DFT results

HISS run on quartz (silica) [No. 154], oxygen vacancy next to a hydrogen interstitial defect (V(O)–H(i)), spin-polarized, total moment 1 μB at charge state 0 and 0 μB at charge state -1, not the lowest-energy structure but a metastable one at charge state 0 (remark: one charge is never the lowest (negative U); other motions may carry the capture; the carrier moves to other atoms on the way, and a lower barrier may exist; one vibration describes it poorly; such barriers missed their lab check, and real ones can be far lower) finished: ΔEb for h⁺ capture (Marcus), initial charge state -1 = 1.06 eV
HSE06 run on hexagonal La2O3 [P-3m1], N on O's site, net spin 0 μB at charge +1 and 1 μB at charge 0, in a metastable form at charge 0 (remark: one charge is never the lowest (negative U); the host also self-traps holes; such barriers missed their lab check, and real ones can be far lower) finished: ΔEb for h⁺ capture (Marcus), initial charge state 0 = 2.44 eV
r2SCAN run on zinc-blende gallium arsenide, zinc incorporated on the gallium sublattice next to an arsenic vacancy (Zn(Ga)–V(As)), spin-polarized, total moment 1 μB at charge state +1 and 0 μB at charge state 0, not the lowest-energy structure but a metastable one at charge state 0 (remark: one charge is never the lowest (negative U); one vibration describes it poorly; one charge would lose its carrier to a band; from an extrapolated curve; such barriers missed their lab check, and real ones can be far lower) finished: Marcus activation energy for electron capture by the defect in charge state +1 = 0.08 eV, classical barrier for hole capture at charge state 0 (configuration-coordinate diagram) = 0.24 eV, ΔEb for h⁺ capture (Marcus), initial charge state 0 = 0.21 eV